We ran optB86b-vdW on InB4PSb2As2 in P1 (remark: doubtful: it includes the strain energy of another functional's geometry) and found that its ΔE_mix vs. I-4 InB4PSb4 and I-4 InB4PAs4 is 23.73 meV/atom.